According to r2SCAN+rVV10, the band of the N-N stretch of NH bonded to Hf and N (mixed with the symmetric N-C stretch of CH3 bonded to N; rock of CH3 bonded to N; one mode per cell) at the reacting site after the step O-HfCl3* + Me2NNH2 → O-HfCl2(NHNMe2)* + HCl (earlier: HfCl4 binds at O-H and loses Cl as HCl) on α-cristobalite SiO2(101) with 4.9 single silanols per nm² (1.6 nm² cell) (remark: the product may have lower forms) has an average length of the bonds undergoing the stretching vibration of 1.418 Å, a Cartesian interatomic force constant along the bond of 20.0 eV/Å² and a relative weight of the specified vibration in the band of 37 %.

According to HSE06, As on Si's site next to As on Si's site in diamond cubic Si (space group Fd-3m) (net spin 0 μB at charge +2 and 1 μB at charge +1) (remark: the pair isn't bound at some charges) has a (+/2+) level relative to the valence band maximum of 0.55 eV and a (+/2+) level's depth below the conduction band minimum of 0.59 eV.

According to DD-PBE0 on HSE06 geometries, the P_Si–Y_Zr center in zircon (ZrSiO4) (charge +1, spin 1/2, about Cs symmetry, nucleus: O with 1 Si at 1.63 Å and 2 Zr at 2.15 to 2.27 Å, 2.72 Å from the atom with the most spin, mean of 2 alike) has a ¹⁷O hyperfine coupling (Axx + Ayy + Azz)/3 of -4.42 MHz, an anisotropic ¹⁷O hyperfine coupling constant b (A∥ = a + 2b) of -6.24 MHz, a ¹⁷O quadrupolar coupling constant CQ of -2.52 MHz and a Voronoi spin population of the atom of 0.034 electrons.

At the r2SCAN with semicore states level, a Ga atom (bonded to 4 O at 1.84 to 1.90 Å) in amorphous In-Ga oxide (In:Ga = 2:1) (defect-free, quenched sample 6) (remark: such values missed their lab check; a learned potential made the glass) shows a ⁷¹Ga C_Q of 24.0 MHz.

At the r2SCAN level, one impact of a neutral 50 eV Ar atom on adsorbate-free Cu(100) (incident along the normal, on a line that passes 0.95 Å from Cu at the top and 1.75 Å from Cu at the top, slab at 0 K) (remark: not checked against measurements; an atom ended towards the impact's periodic image; one trajectory, not a mean) shows a ΔE from the pre-impact slab and free projectile to the relaxed slab and everything that left it, at rest of 1.73 eV.

According to transition-state theory on r2SCAN+rVV10 with RPBE's prefactor, one Fe adatom at the A step of Co(0001), the step with a square microfacet (remark: this method missed its lab check on barriers; only a scale, as the barrier is under 3 kT) has a hopping rate per path along the step edge, at its foot, at 400 °C of 2.1e+11 s⁻¹.

According to RPBE on r2SCAN geometries, one impact of a neutral 25 eV Ar atom on clean amorphous InGaZnO4 surface (incident along the normal, aimed at a point 0.1 Å from the middle of the widest gap between the top atoms, on a line that passes 1.13 Å from O 1.8 Å below the top and 1.83 Å from Zn 2.4 Å below the top, slab at 0 K) (remark: not checked against measurements; one trajectory, not a mean; a learned potential made the glass) has a ΔE from the pre-impact slab and free projectile to the relaxed slab and everything that left it, at rest of 1.84 eV.

According to r2SCAN+rVV10, SiMe3Cl adsorbed on bare α-Al2O3(1-102) (coverage 0.82 per nm², reacted: split into SiC3H9 (on O) and Cl (on Al), 1 Si-Cl bond opened) (remark: not checked against measurements; other products may be lower) has an adsorption energy of the reacted state relative to the gas-phase molecule (negative if exothermic) of -1.63 eV.